Computed values

Hg3 In1 Mg3 Tl2 Y3 (space group Imm2) was studied in r²SCAN, where its density of electronic states g(E) within roughly 0.4 eV on either side of the Fermi level equals 0.307 states/eV per atom and its E_mix (ref. MgYHgTl and MgYHgIn, both F-43m) equals -0.339 meV per atom.
Within r²SCAN, the As1 Ca1 Zn1(010) surface (space group C2/m) (slab thickness = 12.6 Å) is found to have an ionization energy of 3.48 eV.